Computed values

r²SCAN run on Sn2SrCaZr4O12 [I4/mmm] finished: calculated smallest direct gap = 3.762 eV